First-principles data

We ran r2SCAN on Ti at the Σ5 (210)[001] symmetric tilt grain boundary in fcc Ir (substituting for Ir, 3.03 solute atoms per nm²) and found that its nearest-neighbor Ti-Ir distance (shortest) is 2.57 Å, its Bader charge on the titanium solute is 1.61 e and its dilation normal to the GB plane relative to the clean GB is -0.01 Å.